First-principles data

formula, space group, system, theory, remark, result, expt.
AlIn2Sc2N5, Imm2, -, PBE, -, a-axis length 3.192 Å; length of lattice vector b 4.556 Å; lattice parameter c 15.95 Å, -
Sn3Ge3SeS2Te3, Cm, "(0 1 0) surface plane, thickness t = 18.6 Å", PBEsol, -, mean nearest-neighbour (NN) spacing 2.666 Å; separation of the film's two opposite outermost atomic planes 16.66 Å; shortest interatomic distance 2.496 Å, -
Cu6Ni, C2/m, "(1 0 0) surface plane, thickness t = 12.4 Å", r2SCAN, -, electronic density of states near the Fermi level (within about 0.2 eV) 0.412 states/eV per atom, -
SnSi2Ge3, P3m1, "Sb substituting for Ge (next to 4 Si), 1 in 12", PBEsol, doubtful: it includes the strain energy of another functional's geometry, ΔE_sub 0.73 eV, -
SnSi4C3Ge2, R3m, -, SevenNet-0 (machine-learned potential), -, ΔHf 0.33 eV per atom, -
Pb5S3Se2, C2/m, "neutral S vacancy (VS) (site 1 of 2), 30-atom host supercell", r2SCAN, -, average outward displacement of the defect's nearest neighbors -0.068 Å; displacement d_max of the most displaced host atom 0.083 Å, -
BiSbS3, Cm, "2D sheet, 1-layer", LDA, -, E_vac − E_CBM 5.32 eV, -
Al2NP, R3m, "(11-20) surface plane, thickness t = 6.9 Å", r2SCAN, -, E_vac − E_CBM 3.73 eV, -
Ga4In8PNSb10, P3m1, -, PET-OMat-S (machine-learned potential), doubtful: the cell and its end members may not have kept one structure, mixing energy relative to In4Ga2PSb5 and In4Ga2NSb5 in the P3m1 structure 1.099 meV atom⁻¹, -
CuIrBeLi, F-43m, "(1 1 0) surface plane, thickness t = 9.8 Å", LDA (VWN), -, electronic density of states near the Fermi level (within about 0.2 eV) 0.337 states/eV per atom, -
NiRuHf2, P4/mmm, "(1 1 0) surface plane, thickness t = 9.1 Å", MACE-MPA-0 (machine-learned potential), -, surface energy 1.68 J/m^2, -
CrSi, P213, "(001) surface, 6.8 Å film", r2SCAN, doubtful, electron work function 4.40 eV, CrSi (P213): work function 3.47 eV (298 K)
ferroelectric TaLiO3, R3c, "N substituting for O (NO), with 16.7% nitrogen", PBEsol, -, net spin magnetic moment per cell 1 μB; highest spin magnetic moment among all atomic sites 0.508 μB, -
Hg2SeTe, Pmc21, -, LDA, -, calculated bandgap energy 0.00 eV, -
B1 SrS, -, "(1 1 0) surface plane, thickness t = 12.8 Å", PET-OMAD-S (machine-learned potential), -, surface energy 0.88 J/m^2, -
SiP2O7, P2_1/c, -, HSE06, -, calculated bandgap energy 7.33 eV, -
Fe4NiCo3, Im-3m, "Mn substituting for Ni (MnNi), substitution level 1/4", PBE, -, ΔE_sub 0.10 eV, -
MnAs, Pnma, "(1 0 0) surface plane, thickness t = 5.4 Å", PBEsol, -, net magnetization 1.40 μB per atom, -
altaite (PbTe), -, -, SCAN, -, calculated bandgap energy 0.85 eV, band gap 0.3 eV (approximate)
PbSnGe2Se4, Pm, "neutral Cu interstitial (Cu_i), 32-atom supercell, referenced to the pure elements", LDA, -, formation enthalpy 0.87 eV, -
Nb2LiO5, Pmmn, "(0 1 0) surface plane, thickness t = 18.2 Å", PBEsol, -, electron work function 3.36 eV, -
AlN, F-43m, "(1 1 0) surface plane, thickness t = 7.8 Å", SCAN, -, VBM depth below vacuum 5.71 eV, "AlN (P63mc): ionisation energy 9.5 eV (air-exposed epitaxial film, unchanged after sputter and anneal, synchrotron ARUPS)"
quartz (SiO2), P3_121, "(10-10) surface plane, thickness t = 5.7 Å", HSE06+D3(BJ), -, VBM depth below vacuum 9.86 eV, SiO2 (amorphous): ionisation energy 9.4 eV
Ga3InAs2P2, Pm, -, HSE06, -, calculated width of the largest electronic gap close to EF 1.379 eV; calculated gap between the highest occupied and lowest unoccupied levels 1.379 eV, -
Al3In2P4As, R3m, "(11-20) surface plane, thickness t = 6.0 Å", LDA, -, calculated bandgap energy 0.49 eV, -
Ba2SbVO6, Pm, -, PET-OMat-S (machine-learned potential), doubtful: it relaxed to a cell whose proportions differ from the given one's by over 8%, V/N 18.4 Å³ per atom, -
WNbSe2Te2, P-6m2, "neutral Se vacancy (VSe), 24-atom supercell, referenced to the pure elements", vdW-DF-cx, doubtful: it includes the strain energy of another functional's geometry, formation enthalpy 4.29 eV, -
CsO3Cl, Pmn2_1, "(1 0 0) surface plane, thickness t = 9.8 Å", MACE-MPA-0 (machine-learned potential), -, surface energy 0.22 J/m^2, -
Li2RhGa, F-43m, "Ir substituting for Rh, 1 in 8", PBE, -, electronic density of states near the Fermi level (within about 0.4 eV) 0.324 states/eV per atom, -
NiIrCoRuSi8, P2/m, -, PET-OMat-S (machine-learned potential), doubtful: the cell and its end members may not have kept one structure, mixing energy relative to RuCo2NiSi8 and RuIr2NiSi8 in the P2/m structure -0.980 meV atom⁻¹, -
WNbSe4, P-6m2, "neutral Cu interstitial (Cu_i), 24-atom supercell at -2.4% equibiaxial strain parallel to (0001), pure elements as reservoirs", LDA, doubtful: it includes the strain energy of another functional's geometry, formation enthalpy 0.24 eV, -
NbNiAl2, I-4m2, "(100) surface, 7.6 Å film", PBE, -, electron work function 4.00 eV, -